First-principles data

Calculations on the elementary step *CH₃CH₂OH → *CH₂CH₂OH + *H on Rh(111) in the presence of 1.9 adsorbed MeCp per nm² (in-plane cell area 1.57 nm²) with harmonic transition-state theory on rev-vdW-DF2 (remark: this method missed its lab check on clean surfaces' barriers) yield a log₁₀ of the forward rate constant kf (s⁻¹) at 200 °C of 5.6, a log₁₀ of the forward rate constant kf (s⁻¹) at 300 °C of 6.7, a log₁₀ of the forward rate constant kf (s⁻¹) at 400 °C of 7.5 and a log10 of the reverse rate coefficient in s⁻¹ per surface site at 300 °C, for unit coverages of the reacting species of 7.1. Calculations on the reaction Ti(CH3)2Cp2* → Ti(CH3)Cp2* + CH3* on Si-terminated C54-TiSi2(111) precovered with 17.6 Ti per nm² (in-plane cell area 1.82 nm²) with harmonic transition-state theory on rev-vdW-DF2 (remark: this method missed its lab check on clean surfaces' barriers; the program warned about an electronic state; it may split as it lands; a lower path, on which other bonds change too, may exist; only an estimate, as no saddle converged; may be too fast, as any rise to the separated fragments isn't counted) yield a log₁₀ of the forward rate constant kf (s⁻¹) at 200 °C of 9.6, a log₁₀ of the forward rate constant kf (s⁻¹) at 300 °C of 10.4 and a log₁₀ of the forward rate constant kf (s⁻¹) at 400 °C of 11.0. With harmonic transition-state theory on r2SCAN+rVV10//rev-vdW-DF2, we obtain for the dissociation step Mo(NH₃)(PF₃)₂(ad) → Mo(PF₃)₂(ad) + NH₃(ad) on β-Mo₂N(001) with mixed Mo/N termination (remark: the same calculation in rev-vdW-DF2 missed its lab check on barriers) a log₁₀ of the forward rate constant kf (s⁻¹) at 200 °C of 4.9, a log₁₀ of the forward rate constant kf (s⁻¹) at 300 °C of 6.3 and a log₁₀ of the forward rate constant kf (s⁻¹) at 400 °C of 7.4. With harmonic transition-state theory on rev-vdW-DF2, we obtain for the reaction cyclo[CHCHCHCHCHCHCHCH]* → cyclo[CCHCHCHCHCHCHCH]* + H* on Al/Cu-terminated η2-CuAl(001) (axes b < c < a) (remark: this method missed its lab check on barriers; a much lower path may exist) a log₁₀ of the forward rate constant kf (s⁻¹) at 200 °C of -4.1, a log₁₀ of the forward rate constant kf (s⁻¹) at 300 °C of -1.0, a log₁₀ of the forward rate constant kf (s⁻¹) at 400 °C of 1.2, a log10 of the reverse rate coefficient in s⁻¹ per surface site at 300 °C, for unit coverages of the reacting species of 3.6 and a log10 of the fraction of gas-phase collisions with the surface that lead to reaction at 300 °C of 0.0. Calculations on surface decomposition of AlClF* to AlCl* + F* on the Al termination of NiAl(100) with harmonic transition-state theory on optB88-vdW//rev-vdW-DF2 (remark: the same calculation in rev-vdW-DF2 missed its lab check on barriers) yield a log₁₀ of the forward rate constant kf (s⁻¹) at 200 °C of 9.2, a log₁₀ of the forward rate constant kf (s⁻¹) at 300 °C of 9.8, a log₁₀ of the forward rate constant kf (s⁻¹) at 400 °C of 10.3 and a log10 of the reverse rate coefficient in s⁻¹ per surface site at 300 °C, for unit coverages of the reacting species of 5.7. With harmonic transition-state theory on RPBE//rev-vdW-DF2, we obtain for the reaction Zr(C2H5)Cp2Cl* → ZrCp2Cl* + C2H5* on Al-terminated D023-ZrAl3(110) a log₁₀ of the forward rate constant kf (s⁻¹) at 200 °C of 3.8, a log₁₀ of the forward rate constant kf (s⁻¹) at 300 °C of 5.3, a log₁₀ of the forward rate constant kf (s⁻¹) at 400 °C of 6.3 and a log10 of the reverse rate coefficient in s⁻¹ per surface site at 300 °C, for unit coverages of the reacting species of 0.7. Calculations on *SiH₄ → *SiH₃ + *H on Mo(321) predosed with silicon to 5.4 atoms nm⁻² (in-plane cell area 1.11 nm²) with harmonic transition-state theory on optB88-vdW//rev-vdW-DF2 (remark: the same calculation in rev-vdW-DF2 missed its lab check on clean surfaces' barriers; an adsorbed state may be short-lived; it may split as it lands) yield a log₁₀ of the forward rate constant kf (s⁻¹) at 200 °C of 12.9, a log₁₀ of the forward rate constant kf (s⁻¹) at 300 °C of 12.9 and a log₁₀ of the forward rate constant kf (s⁻¹) at 400 °C of 12.9. With harmonic transition-state theory on r2SCAN+rVV10//rev-vdW-DF2, we obtain for the bond-breaking step that turns adsorbed IrH(PF₃)₄ into adsorbed Ir(PF₃)₄ plus hydrogen adatom on Al/Ir-terminated IrAl(110) (remark: the same calculation in rev-vdW-DF2 missed its lab check on barriers; the barrier may be far too high, as the top wasn't joined to the reactant; no saddle, as the path falls straight to the products; further bonds break past the saddle) a log₁₀ of the forward rate constant kf (s⁻¹) at 200 °C of 7.2, a log₁₀ of the forward rate constant kf (s⁻¹) at 300 °C of 8.2, a log₁₀ of the forward rate constant kf (s⁻¹) at 400 °C of 8.9, a log10 of the reverse rate coefficient in s⁻¹ per surface site at 300 °C, for unit coverages of the reacting species of -5.0 and a log10 of the fraction of gas-phase collisions with the surface that lead to reaction at 300 °C of -3.8. With harmonic transition-state theory on rev-vdW-DF2, we obtain for the reaction CHCCHCHCHO* → CHCCHCHCO* + H* on Pt(111) (remark: this method missed its lab check on barriers) a log₁₀ of the forward rate constant kf (s⁻¹) at 200 °C of 9.9, a log₁₀ of the forward rate constant kf (s⁻¹) at 300 °C of 10.5, a log₁₀ of the forward rate constant kf (s⁻¹) at 400 °C of 10.9, a log10 of the reverse rate coefficient in s⁻¹ per surface site at 300 °C, for unit coverages of the reacting species of 3.0 and a log10 of the fraction of gas-phase collisions with the surface that lead to reaction at 300 °C of 0.0. With harmonic transition-state theory on rev-vdW-DF2, we obtain for Ir(Me-amd)(CO)₂* → Ir(CH₃NC(CH₃)NCH₂)(CO)₂* + H* on Ir(111) with 23.6 B nm⁻² preadsorbed (1.61 nm² cell, Me-amd: N,N'-dimethylacetamidinate) (remark: this method missed its lab check on clean surfaces' barriers; the surface itself rearranges; the layer rearranges into a higher form than its reference, and a lower one may exist; the search may have missed a lower arrangement of the layer; the barrier may be too low, as DFT didn't follow the whole path) a log₁₀ of the forward rate constant kf (s⁻¹) at 200 °C of 3.6, a log₁₀ of the forward rate constant kf (s⁻¹) at 300 °C of 5.0, a log₁₀ of the forward rate constant kf (s⁻¹) at 400 °C of 6.1, a log10 of the reverse rate coefficient in s⁻¹ per surface site at 300 °C, for unit coverages of the reacting species of -13.9 and a log10 of the fraction of gas-phase collisions with the surface that lead to reaction at 300 °C of 0.0. With harmonic transition-state theory on r2SCAN+rVV10//rev-vdW-DF2, we obtain for the reaction SiF₂I₂* → SiF₂I* + I* on Si-terminated ZrSi₂(021) (axes c < a < b) (remark: the same calculation in rev-vdW-DF2 missed its lab check on barriers; the saddle has no imaginary mode on a rigid slab; the saddle is mainly another motion than the bond's breaking) a log₁₀ of the forward rate constant kf (s⁻¹) at 200 °C of 11.6, a log₁₀ of the forward rate constant kf (s⁻¹) at 300 °C of 11.7, a log₁₀ of the forward rate constant kf (s⁻¹) at 400 °C of 11.8, a log10 of the reverse rate coefficient in s⁻¹ per surface site at 300 °C, for unit coverages of the reacting species of -5.1 and a log10 of the fraction of gas-phase collisions with the surface that lead to reaction at 300 °C of -0.7. Calculations on NH₃* → NH₂* + H* on Ru(101̄5) with 2.4 Me-amd per nm² (1.69 nm² cell, Me-amd: N,N'-dimethylacetamidinate) with harmonic transition-state theory on RPBE//rev-vdW-DF2 yield a log₁₀ of the forward rate constant kf (s⁻¹) at 200 °C of 1.4, a log₁₀ of the forward rate constant kf (s⁻¹) at 300 °C of 3.5, a log₁₀ of the forward rate constant kf (s⁻¹) at 400 °C of 4.9 and a log10 of the reverse rate coefficient in s⁻¹ per surface site at 300 °C, for unit coverages of the reacting species of 1.2. Calculations on the reaction NiCp(NO)* → Ni(Cp)* + NO* on Ni/Si-terminated NiSi(111) precovered with 2.6 H per nm² (in-plane cell area 1.16 nm²) with harmonic transition-state theory on RPBE//rev-vdW-DF2 (remark: the layer rearranges into a higher form than its reference, and a lower one may exist; may be too fast, as any rise to the separated fragments isn't counted) yield a log₁₀ of the forward rate constant kf (s⁻¹) at 200 °C of 12.9, a log₁₀ of the forward rate constant kf (s⁻¹) at 300 °C of 12.9, a log₁₀ of the forward rate constant kf (s⁻¹) at 400 °C of 12.9 and a log10 γ (reaction probability per gas-phase collision with the surface, no blocking by the layer, 300 °C) of -0.9. Calculations on the reaction AlI3* → AlI2* + I* on Al-terminated θ-CuAl2(001) precovered with 2.2 Me-amd per nm² (1.83 nm² cell, Me-amd: N,N'-dimethylacetamidinate) with harmonic transition-state theory on r2SCAN+rVV10//rev-vdW-DF2 (remark: the same calculation in rev-vdW-DF2 missed its lab check on clean surfaces' barriers; the layer rearranges into a higher form than its reference, and a lower one may exist; the layer has a lower arrangement that the search missed; may be too fast, as any rise to the separated fragments isn't counted) yield a log₁₀ of the forward rate constant kf (s⁻¹) at 200 °C of 8.7, a log₁₀ of the forward rate constant kf (s⁻¹) at 300 °C of 9.3 and a log₁₀ of the forward rate constant kf (s⁻¹) at 400 °C of 9.8. Calculations on the reaction Ni(acac)* → Ni* + acac* on Si-terminated NiSi2(111) (acac: acetylacetonate) with harmonic transition-state theory on rev-vdW-DF2 (remark: this method missed its lab check on barriers) yield a log₁₀ of the forward rate constant kf (s⁻¹) at 200 °C of 10.5, a log₁₀ of the forward rate constant kf (s⁻¹) at 300 °C of 11.0, a log₁₀ of the forward rate constant kf (s⁻¹) at 400 °C of 11.3 and a log10 of the reverse rate coefficient in s⁻¹ per surface site at 300 °C, for unit coverages of the reacting species of 11.2. With harmonic transition-state theory on r2SCAN+rVV10//rev-vdW-DF2, we obtain for the reaction CH3CNHCH2* → CH3CNHCH* + H* on Co/Si-terminated CoSi2(110) (remark: the same calculation in rev-vdW-DF2 missed its lab check on barriers) a log₁₀ of the forward rate constant kf (s⁻¹) at 200 °C of 5.9, a log₁₀ of the forward rate constant kf (s⁻¹) at 300 °C of 7.3, a log₁₀ of the forward rate constant kf (s⁻¹) at 400 °C of 8.3 and a log10 of the reverse rate coefficient in s⁻¹ per surface site at 300 °C, for unit coverages of the reacting species of 6.8.